Calculated properties

## sapphire (Al2O3), Al-site Ga (Ga_Al), charge +1, spin 1/2, about C1 symmetry, nucleus: O with 3 Al at 1.87 to 1.95 Å and 1 Ga at 2.04 Å, 2.67 Å from the atom with the most spin
DD-PBE0 on HSE06 geometries results
isotropic ¹⁷O hyperfine constant A_iso: -2.04 MHz
uniaxial hyperfine constant b of the oxygen-17 nucleus (A∥ = a + 2b): -4.07 MHz
oxygen-17 quadrupole coupling constant (QCC): 2.52 MHz
atomic spin population (Voronoi partitioning): 0.020 electrons

## amorphous InGaZnO4, O atom (bonded to 1 In and 2 Ga; 3.31 Å from the defect) at an O vacancy holding one H (charge -1; as H on metal; the missing O was bonded to 3 In and 1 Ga; nearest metals Ga at 2.0 Å, Ga at 2.2 Å, In at 2.3 Å, In at 2.3 Å and In at 2.9 Å)
r2SCAN results
remark: such values missed their lab check; a learned potential made the glass; metals trap two of the electrons, and in HSE06 such forms are almost never as stable as charge +1; includes a lasting rearrangement of the glass
C_Q(¹⁷O): -4.36 MHz
quadrupolar asymmetry: 0.72

## uptake of dissolved NH3 by the aqueous [Au(H2O)2]⁺ cation to form [Au(NH3)(H2O)]⁺ with loss of one H2O
DLPNO-CCSD(T)/CBS//B3LYP-D4 plus ωB97M-V/SMD solvation with no outer waters results
remark: the same calculation in ωB97M-V/SMD missed its lab check; the method's mean absolute error on like measurements is 9.5 log units
log10 of the association constant at 25 °C: 16.4

## a-In–Ga–Zn–O with cation ratio In:Ga:Zn = 1:2:1, O atom (bonded to 1 In, 1 Ga and 1 Zn; 3.73 Å from the defect) at interstitial H (charge +1; as a hydroxyl; nearest metals Ga at 2.4 Å, Ga at 2.4 Å, Zn at 2.4 Å, Ga at 2.7 Å and Zn at 2.8 Å)
r2SCAN results
remark: not checked against measurements; a learned potential made the glass; without the cell's charged background, about 0.2 eV higher per unit of positive charge; with the core hole its sign may differ
initial-state chemical shift of the O 1s binding energy from its mean in the defect-free film: 0.07 eV
O 1s binding energy shift without final-state effects, relative to the same atom in the absence of the defect: 0.04 eV

## a stack of α-In2Se3-type Ga2Se3 (fourfold side up), α-In2Se3-type Ga2Se3 (fourfold side up) and α-In2Se3-type Ga2Se3 (fourfold side down) (bottom to top) in AcBbA BaCcB CaAbC stacking, sites lettered from the bottom, anions in capitals
HSE06 on r2SCAN+rVV10 geometries results
remark: not checked against measurements
mean electrostatic potential at the atomic positions in layer 2 referenced to that in layer 1 (bottom layer counted first): 1295.5 mV
mean electrostatic potential at the atomic positions in layer 3 referenced to that in layer 2 (bottom layer counted first): -17.4 mV

## junction with 4 atomic layers of NaCl-type TiC(001) between two hcp Ru(0001) electrodes, layers given from bottom to top, coincidence supercell of 15:10:15 surface cells, strain ≤ 1.8%, close-packed directions rotated by 4° then 4° from one crystal to the next
r2SCAN + Landauer transport results
remark: this method missed its lab check on sharp joins of pure metals; an idealized interface
RA: 2.65 fΩ m²
mean electron reflection probability: 81.7 %
specific Landauer conductance (per unit area): 0.3084 ×10¹⁵ S/m²

## amorphous SiO2 with an amorphous Al2O3 overlayer, O atom (bonded to 1 H at 0.98 Å, 1 Si at 1.67 Å and 1 Al at 1.95 Å; bonded to the added H; 1.0 Å into the amorphous Al2O3 from the interface) at an O vacancy with added H (charge +3; 1.9 Å into the amorphous Al2O3 from the interface) in a stack
PBEsol ΔSCF on HSE06 geometries results
remark: atoms' shifts narrowly missed their lab check; one small model of the interface; includes a wider rearrangement of the stack; atoms move off their sites; the passivant doesn't stay bonded at the defect
ΔBE (O 1s, same atom, with defect minus without): 2.81 eV
initial-state O 1s binding energy shift relative to the same atom in the defect-free structure: 2.39 eV
final-state term of ΔEB(O 1s) relative to the same atom in the defect-free model: 0.42 eV

## F-terminated Si(100)-(2×1) (one F per dimer atom), O atom (bonded to Mo, and to Si of the surface) of intact adsorbed MoO2Cl2, surface concentration Γ = 0.85 nm⁻²
r2SCAN on r2SCAN+rVV10 geometries results
remark: a bond of the surface opens; less sure, as electrons probably drifted into a level that the hole pulls down
QTAIM charge of O in the presence of the core hole, including the hole's charge: -0.85 e
Bader electrons gained by the adsorbate upon core-hole creation (overestimates the charge transfer): 0.26

## polar orthorhombic (Pca21) HfO2, (001) film at +3% biaxial strain, uniform polarization reversal with oxygen crossing the cation planes, through Pbcm
PBEsol results
remark: the same calculation in r2SCAN+rVV10 missed its lab check; real films switch at far lower fields
intrinsic coercive field for forward switching, from the steepest slope of the energy path: 16.6 MV/cm
ideal coercive field from the steepest point of the switching energy profile, backward: 16.4 MV/cm

## CH2NH(ads) → CHNH(ads) + H(ads) on TiSi(210) (Si termination, b < c < a setting)
harmonic transition-state theory on rev-vdW-DF2 results
remark: this method missed its lab check on barriers
base-10 logarithm of the forward reaction rate constant in s⁻¹ at 200 °C: 7.4
base-10 logarithm of the forward reaction rate constant in s⁻¹ at 300 °C: 8.5
base-10 logarithm of the forward reaction rate constant in s⁻¹ at 400 °C: 9.2
log10 of the reverse rate coefficient in s⁻¹ per surface site at 300 °C, for unit coverages of the reacting species: 8.7
log10 of the reaction probability per gas-surface collision at 300 °C: 0.0

## gas-phase reaction MoO2Br2 + SiH3NHSiH3 → MoO(N(SiH3)2)(OH)Br2, second reactant: a molecular model of an imide bridge; surface modeled: silicon nitride
CCSD(T)//ωB97X-D3(BJ) results
remark: not checked against measurements; its basis overbinds saddles with such heavy atoms, so the barrier is probably too low
ΔH‡ (298 K, singlet path, vs. separated reactants): 100.2 kJ/mol

## Ru-site Al at the [1-10] symmetric tilt Σ3 (111) grain boundary in CsCl-type RuAl, interface area per antisite atom A = 0.62 nm²
PBEsol results
remark: not checked against measurements
min E_seg vs. substitutional solute in bulk RuAl (E_seg < 0: segregation favored): -0.64 eV

## Ga(CH3)F2···Al(CH3)2F product complex formed by gas-phase ligand exchange between GaF3 and Al(CH3)3, spin multiplicity 1
PW6B95-D3(BJ)//ωB97X-D3(BJ) results
remark: not checked against measurements
enthalpy relative to the separated reactants at 298 K: -320.8 kJ/mol

## [Mn(H3SiO4)(H2O)5]+ in water, octahedral, sextet, ligand bound by 1 O, protonated at O ×3; ligand, in any protonation state: silicate
B3LYP-D4/C-PCM with no outer waters results
bond distance d(O–H) for the H with the most positive atomic charge: 0.971 angstrom
zero-point energy: 442.2 kJ/mol
co-ordination number of the manganese centre: 6

## B4 Al0.67Sc0.33N with 2.08% cation deficiency and 2.08% nitrogen deficiency in the form of charge-compensating vacancies, stress-free, Al31Sc16N47 SQS supercell, one configuration, monodomain
r2SCAN results
stiffness tensor element c11: 288 GPa
stiffness tensor element c12: 141 GPa
stiffness tensor element c13: 122 GPa
stiffness tensor element c33: 186 GPa
stiffness tensor element c44: 95 GPa

## H2(ads) on H-precovered Mo(110) with an H areal density of 8.0 × 10^14 cm⁻², periodic surface cell of 1.12 square nanometres
rev-vdW-DF2 results
remark: it may split as it lands
total net Bader charge summed over the adsorbate atoms: -0.15 e
ΔWF on adsorption: -0.08 eV
maximum harmonic vibrational wavenumber of the adsorbate: 2574 cm-1

## Zn-O bond-breaking reaction between H2SO4 and Zn(OH)(H2O)2-OZn(OH)(H2O)2 in water (model cluster for oxides of In, Ga, Zn or Sn, including IGZO and ITO), microsolvated by 3 additional H2O, c(preassociated etchant) = 1 mol/L, entering ligand first adds to the metal center
LC-ωPBE-D3(BJ)/SMD//B3LYP-D4 results
remark: this method missed its lab check; includes the metal's uptake of water; the metal may hold too few waters; forms with a further bridge, which can be much lower, were left out
reactant-complex free energy at 25 °C, referenced to the free reactants: -111.1 kJ/mol
ΔG of TS1 for Zn-O bond formation at 25 °C with respect to the separate reactants: -101.6 kJ/mol
Gibbs free energy change from the separated reactants to the bond-intact intermediate bearing a new non-water ligand on the metal center at 25 °C: -114.7 kJ/mol
free-energy change from the separated reactants to the second transition state (Zn–O bond scission accompanied by hydrogen transfer) at 25 °C: -79.5 kJ/mol
Gibbs free energy of the product complex relative to the separated reactants at 25 °C: -97.2 kJ/mol

## MoN(PF3)2* dissociation to Mo(PF3)2* and N* on β-Mo2N(001) (Mo/N termination)
rev-vdW-DF2 results
remark: this method puts whole depositions too far uphill
ΔE_rxn (species adsorbed separately): -0.39 eV

## interstitial H in amorphous In-Zn oxide (In:Zn = 5:1), mean over sites
r2SCAN results
remark: a learned potential made the glass; not checked against measurements; the RPA puts such levels lower in energy; some of its traps are shallow in r2SCAN, and may ionise in a larger cell
(+/-) transition level below the conduction band: -1.28 eV
trap depth below EC of the (+1/-1) level, after any downhill migration hop in each charge state: -1.30 eV

## C in No. 227, As_C at the (111) CTB, charge state 0, with its electron or hole retained, as under heavy doping
PBEsol on r2SCAN geometries results
remark: not checked against measurements
segregation energy at the site closest to the fault plane (negative = bound): -0.153 eV

## TMS-functionalized amorphous SiO2 with 2.1 O-TMS groups/nm² and 2.1 OH groups/nm², etch step (*O)3Si(OH) + HCl(g) → (*O)2SiCl(OH) + *OH (HCl breaking the Si-O back bond), Si site, reactant r(Si-O) = 1.61, 1.61, 1.62, 1.65 Å, rupture of the 1.65 Å bond, A_cell = 1.45 nm²
rev-vdW-DF2//r2SCAN+rVV10 results
remark: not checked against measurements; one patch of a glass that a learned potential made; one site of one small amorphous model; the reference surface relaxed to a lower form
adsorption energy ΔE_ads of the unreacted species (more negative = more strongly bound): -0.30 eV
energy of the product state with respect to the non-interacting reactants: 1.37 eV
product energy relative to the separated reactants at the best site found: -0.14 eV

## β-Si3N4 in P63/m, interstitial H next to interstitial O, net spin 1 μB at charge -2 and 0 μB at charge -3, in a metastable form at charge -3
HISS results
remark: one charge is never the lowest (negative U); the pair isn't bound at some charges; such values missed their lab check
vertical electron photoionization energy of the defect in charge state -3: 2.40 eV
vertical transition energy for radiative hole capture, initial charge state -3: 4.22 eV

## reaction of HBr with InCl2(AsH2)(H2O) in water to give AsH3 and InBrCl2(H2O), non-ionized species at 1 mol·L⁻¹ in pure water, solvent not modeled explicitly
ωB97M-V/SMD//B3LYP-D4 results
remark: checked against only a few measurements
reaction Gibbs energy ΔrG at 25 °C: -44.5 kJ/mol
ΔE_rxn (electronic): -44.4 kJ/mol

## bare Si0.5Ge0.5(100), with buckled dimers (p(2×2)), one impact of a neutral 50 eV Ar atom, incident at 75° from the normal, on a line that passes 1.98 Å from Ge at the top and 1.95 Å from Si 0.9 Å below the top, slab at 0 K, depths below the host's highest atom, negative above it
r2SCAN molecular dynamics results
remark: one trajectory, not a mean
PE gain (t = 26.3 fs): 1.97 eV
PE gain (t = 30.6 fs): 0.88 eV
PE gain (t = 50.2 fs): 4.07 eV
PE gain (t = 69.2 fs): 1.48 eV
PE gain (t = 94.7 fs): 1.94 eV
PE gain (t = 116 fs): 0.98 eV